Computed values

Within RPBE, a (101̄0)-oriented LaMn₆Sn₆ surface (P6/mmm, hexagonal) is found to have a ΔE_H (RPBE) of -0.36 eV, a ΔE_N (RPBE) of -0.26 eV and a ΔE_H* − ΔE_N* (RPBE) of -0.095 eV.
Hf₄CoGa (P4/mcc, tetragonal) was studied in RPBE, where its ΔE_H (RPBE) equals -0.85 eV.
a (001)-oriented Sc₅Al surface (Cmcm, orthorhombic) (slab: large) was studied in RPBE, where its ΔE_H (RPBE) equals -1.03 eV, its ΔE_S (RPBE) equals -3.33 eV and its ΔE_H* − ΔE_S* (RPBE) equals 2.30 eV.
The (110) surface of Fe7GaAl4 (P4/mmm) (slab: large) was studied in RPBE, where its ΔE_H (RPBE) equals -0.55 eV, its ΔE_CH₃* (RPBE) equals 0.72 eV and its RPBE adsorption energy of H relative to that of CH₃ equals -1.26 eV.